According to HSE06, the (110) face of Cr8Ru (space group #139) (12.1 Å film) has a workfunction of 4.93 eV.
According to LDA, As replacing Se (site 3 of 3) in a sheet of In8Te2Se3S3 (1 in 6) (remark: doubtful) has a workfunction of 5.61 eV.
According to PBEsol, the (10-11) face of Rh4Ni (space group #166) (9.2 Å film) has a workfunction of 4.93 eV.
According to HSE06, the (101) face of Mg2Pt (space group #140) (6.3 Å film) has a workfunction of 3.90 eV.
According to HSE06, a neutral Sb vacancy (site 3 of 3) in a sheet of BiSbSeTe2 (30-atom cell) (remark: doubtful: the cell, or its vacuum, may be too small for this result) has a workfunction of 5.57 eV.
At the r2SCAN level, the (11-20) face of WRuNiSi3 (space group #160) (7.8 Å film) shows a workfunction of 4.80 eV.
At the optB88-vdW level, the (100) face of SrRh2Sn2 (space group #129) (9.0 Å film) shows a workfunction of 3.86 eV.
At the r2SCAN level, the (100) surface of InGaBSb3 (space group Imm2) (6.2 Å film) (remark: doubtful) shows a workfunction of 4.73 eV.